1. tetragonal LaIrPH in P4/nmm: r2SCAN mean Bader charge (La) 1.64 e, mean Bader charge (Ir) -0.48 e, mean Bader charge (P) -0.47 e, mean Bader charge (H) -0.70 e
2. baylissite (K2Mg(CO3)2·4H2O): r2SCAN+rVV10 hole mass (along b) 32 m_e, hole mass (at 17° from [101]) 43 m_e
3. Cu2Au6Zn in C2/m: r2SCAN colour CIELAB (L*) 85, colour CIELAB (a*) 5, colour CIELAB (b*) 16, colour CIELAB (C*) 17
4. tetragonal TbAgSe2 in I4_1md: r2SCAN field gradient Vzz (Ag) 3.51 ×10²¹ V/m², field gradient's asymmetry (Ag) 0.34
5. ZrMnGe in Pnma: r2SCAN elastic constant (C11) 232 GPa, elastic constant (C12) 90.7 GPa, elastic constant (C13) 47.4 GPa, elastic constant (C22) 211 GPa, elastic constant (C23) 77.3 GPa, elastic constant (C33) 216 GPa
6. orthorhombic Ca2Pd4Ge3 in Cmce: r2SCAN reflectance (450 nm) 44 %, reflectance (550 nm) 56 %, reflectance (633 nm) 62 %, reflectance (650 nm) 62 %
7. monoclinic Ba3SrPt in C2/m: r2SCAN+rVV10 elastic constant (C11) 21.2 GPa, elastic constant (C12) 9.3 GPa, elastic constant (C13) 4.4 GPa, elastic constant (C22) 29.5 GPa, elastic constant (C23) 7.5 GPa, elastic constant (C33) 23.0 GPa
8. tetragonal MgRh2IrB in P4/mmm: r2SCAN states at the Fermi level per eV per atom of its element (Rh 4d) 0.71, states at the Fermi level per eV per atom of its element (Ir 5d) 0.68, states at the Fermi level per eV per atom of its element (B 2p) 0.052